First-principles data

Calculations on Mg5S3SeTe (Imm2) with PBEsol yield a shear modulus (Hill average) of 15.33 GPa, a Young's modulus (Hill average) of 41.74 GPa, a Poisson's ratio (Hill average) of 0.361, a longitudinal speed of sound in a polycrystal of 5.024 km/s and a transverse speed of sound in a polycrystal of 2.340 km/s.
Calculations on Rb2SeBr4 (I4/mmm) with DD-RSH-CAM yield a computed smallest direct gap of 4.434 eV.
Calculations on AlCuPt2 (P4/mmm) with r2SCAN yield a volume of 14 Å³ per atom.
With PBEsol+DMFT, we obtain for B2CrMn (Amm2) a largest lasting moment of a d shell in the paramagnet of 1.372 μB and a largest instantaneous moment of a d shell of 2.278 μB.
Calculations on FrLiHgTeSe (C2221) with PBEsol (remark: doubtful) yield a mean electronic relative permittivity of 7.464 and a long-wavelength refractive index (mean over directions) of 2.732.
Calculations on CuHfMn3Zn (R3m) with LDA yield a density of states within about 0.2 eV of the Fermi level of 0.955 states/eV per atom.
With GFN1-xTB (tight binding), we obtain for InAl2P3 (Imm2) a volume of 23 Å³ per atom.
Calculations on Al3AsIn2P4 (Imm2) with MVS (remark: doubtful) yield a mean electron mass of 0.33 electron masses.
With r2SCAN, we obtain for O9Sr4Ta2 (P6_3/m) (remark: without LO-TO splitting) a top optical phonon of 815 cm⁻¹.
With HSE06, we obtain for BeAg2TiSe4 (I-4) (at 3 GPa) a lowest optical phonon at the zone centre (negative if imaginary) of 25.03 cm⁻¹.
Calculations on Cs4CuO2RbS (P4/mmm) with mBEEF yield a mean electron mass of 0.67 electron masses.
With HSEsol, we obtain for CdS2Sn (P4/mmm) a density of states within about 0.2 eV of the Fermi level of 0.125 states/eV per atom.